DFT results

Crystal; Space group; Theory; Result
CuIn2GeO6; #1; r²SCAN shifted to the HSE06 gap; "static refractive index n(0) 2.02; ε_inf 4.09; refractive index n (λ = 589 nm) 2.08; zero-frequency electronic birefringence Δn(0) 0.101; birefringence (λ = 589 nm) 0.115; Abbe no. 19"
MoI3; #193; r²SCAN+U+rVV10 shifted to the HSE06 gap; "photon energy at which the direct absorption coefficient reaches 1 μm⁻¹ 2.86 eV; calculated E_onset − Eg 0.28 eV; photon energy at which the direct absorption coefficient reaches 10 μm⁻¹ 3.17 eV; linear absorption coefficient (direct transitions, 589 nm) 0.00 per μm; ideal solar conversion efficiency of a 0.5 micron thick PV cell without phonon-assisted absorption 5.6 %"
LaBi2O4Te; #123; r²SCAN; "Te 5p electron count per atom (filled states) 4.4; band center ε_5p − EF of occupied Te states -1.23 eV"
La4Pd5Cu2; #10; r²SCAN; "elastic stiffness constant C11 108 GPa; elastic stiffness constant C12 68.1 GPa; elastic stiffness constant C13 66.5 GPa; elastic stiffness constant C22 118 GPa; elastic stiffness constant C23 65.0 GPa; elastic stiffness constant C33 125 GPa"
Pt3Ag; #123; r²SCAN; "Pt 5d electron count per atom (filled states) 9.0; band center ε_5d − EF of occupied Pt states -3.13 eV; Ag 4d electron count per atom (filled states) 9.8; band center ε_4d − EF of occupied Ag states -4.34 eV"
C9H10N2S2; P-1; r²SCAN+rVV10; "average Bader charge of C 0.04 e; average Bader charge of H 0.10 e; average Bader charge of N -0.83 e; average Bader charge of S 0.11 e"
TmCoIn5; P4/mmm; r²SCAN; "interband ε2 at 3 eV 18; interband ε2 at 5 eV 6.9"
RbBiCu2F8; #97; r²SCAN shifted to the HSE06 gap; "static refractive index n(0) 1.58; ε_inf 2.51; refractive index n (λ = 589 nm) 1.60; zero-frequency electronic birefringence Δn(0) 0.027; birefringence (λ = 589 nm) 0.032; Abbe no. 46"
KNaPuF6; #163; r²SCAN; magnetization 0.28 T
BaAl4As2O12; I4/m; r²SCAN; calculated Eg (direct) 4.72 eV
LaIrSb; #109; r²SCAN+rVV10; "ħω_p (intraband, unscreened) 2.74 eV; minimum unscreened plasma energy over polarizations 2.06 eV; energy of the lowest plasmon mode 13.82 eV; percentage of solar radiation absorbed by an opaque slab 51 %; daylight transmittance of a 10 nm film 31 %; width of the hyperbolic frequency range 0.00 eV"
K5U2Cl12; C2/m; r²SCAN+U; "U-site μ_spin magnitude (incl. SOC) 2.20 μB; net spin moment with SOC 4.77 μB per formula unit"